Calculated properties

1. Fe3NiB4 (Pm): DFT (PBEsol) mean Fe–neighbor distance (7 nearest neighbors) 2.114 angstrom, mean Ni–neighbor distance (7 nearest neighbors) 2.123 angstrom